First-principles data

DFT-r2SCAN run on amorphous In-Ga mixed oxide with a molar In-to-Ga ratio of 2:1, H atom (neighbours In at 1.78 Å (which has 4 O), In at 2.00 Å (4 O); nearest O at 2.22 and 2.64 Å) at interstitial H (charge -1; as H on metal; nearest metals In at 1.8 Å, In at 2.0 Å, Ga at 2.4 Å, Ga at 3.3 Å and Ga at 3.6 Å) (remark: such values missed their lab check, which had only other elements; a learned potential made the glass; usually not the lowest form at this charge) finished: quadrupole coupling C_Q of ²H = 0.048 MHz, field-gradient asymmetry η = 0.80